{"compound": "4H-SiC", "space_group": "P63mc", "system": "S on C's site, on the hexagonal site of C, net spin 1 μB at charge +1 and 0 μB at charge 0", "method": "HISS", "ΔQ (+1/0) [amu^½ Å]": 1.20, "ΔR_max between charge states +1 and 0 [angstrom]": 0.17}
{"compound": "β-N4Si3", "system": "H_i, net spin 0 μB at charge +1 and 1 μB at charge 0, in a metastable form at charge +1", "method": "hybrid DFT (HSE06)", "remark": "one charge is never the lowest (negative U)", "ΔQ (+1/0) [amu^½ Å]": 1.92, "ΔR_max between charge states +1 and 0 [angstrom]": 1.18}
{"compound": "baddeleyite-type HfO2", "system": "Fe_Hf, net spin 5 μB at charge +1 and 4 μB at charge 0", "method": "DD-r²SCAN", "remark": "the spin is unsure", "ΔQ (+1/0) [amu^½ Å]": 3.43, "ΔR_max between charge states +1 and 0 [angstrom]": 0.22}
{"compound": "zinc-blende GeSi", "space_group": "F-43m, no. 216", "system": "nearest-neighbor v_Si–F_i pair, an ordered alloy, net spin 2 μB at charge -1 and 1 μB at charge -2", "method": "DFT (r2SCAN)", "remark": "the same atoms are lower as another defect; the spin is unsure; one charge would lose its carrier to a band", "ΔQ (-1/-2) [amu^½ Å]": 2.53, "ΔR_max between charge states -1 and -2 [angstrom]": 0.28}
{"compound": "alpha-quartz SiO2", "space_group": "P3221", "system": "C on O's site next to interstitial H, net spin 0 μB at charge +1 and 1 μB at charge 0", "method": "DFT (r2SCAN)", "ΔQ (+1/0) [amu^½ Å]": 1.77, "ΔR_max between charge states +1 and 0 [angstrom]": 0.15}
{"compound": "alpha-Al2O3", "space_group": "R-3c, no. 167", "system": "Se_O, net spin 0 μB at charge +2 and 1 μB at charge +1", "method": "DFT (r2SCAN)", "remark": "one charge is never the lowest (negative U)", "ΔQ (+2/+1) [amu^½ Å]": 7.44, "ΔR_max between charge states +2 and +1 [angstrom]": 0.78}
{"compound": "missing N atom near the interface of an Al2O3 film on GaN(0001)", "system": "3.5 Å into the GaN from interface 2, the N face, (000-1), of GaN against Al2O3, at a site bonded to 4 Ga", "method": "hybrid DFT (HSE06)", "remark": "one site in one model; not converged with the cell's size; this method missed its lab check; includes rebonding", "ΔQ (+3/+1) [amu^½ Å]": 8.4}
{"compound": "Si", "system": "S_Si, net spin 0 μB at charge +2 and 1 μB at charge +1", "method": "DFT (r2SCAN)", "ΔQ (+2/+1) [amu^½ Å]": 0.41, "ΔR_max between charge states +2 and +1 [angstrom]": 0.02}
{"compound": "GaN", "system": "nearest-neighbor Sn_Ga–v_Ga pair, net spin 1 μB at charge -1 and 0 μB at charge -2", "method": "DFT (r2SCAN)", "ΔQ (-1/-2) [amu^½ Å]": 1.42, "ΔR_max between charge states -1 and -2 [angstrom]": 0.09}
{"compound": "monoclinic O2Zr", "space_group": "P21/c, no. 14", "system": "Re_Zr, net spin 3 μB at charge 0 and 2 μB at charge -1", "method": "DD-r²SCAN", "ΔQ (0/-1) [amu^½ Å]": 1.31, "ΔR_max between charge states 0 and -1 [angstrom]": 0.14}